DFT results

compound, space group, theory, formation energy [eV per atom]
ScCoPdIn, F-43m, r2SCAN, -0.57